First-principles data

Cs4O5At in I4, N substituting for O (site 2 of 2), 1 in 15 by HSE06 hybrid DFT -> density of states within about 0.4 eV of the Fermi level 0.183 states/eV per atom
orthorhombic IrAsTe in Pca2<sub>1</sub>, (010) surface, 18.5 Å film by HISS+SOC -> computed smallest direct gap 1.549 eV